Simulation summary

| compound | space group | system | theory | remark | result |
|---|---|---|---|---|---|
| tetragonal strontium titanate | I4/mcm | K-for-Ti substitution, 1 in every 8 substituted | DFT-PBEsol | - | substitution energy 13.4 eV |
| Y3CuAl5 | P-62m | (10-10) surface, 12.0 Å film | vdW-DF3-opt1 | doubtful: it includes the strain energy of another functional's geometry | surface energy 1.5 J/m2 |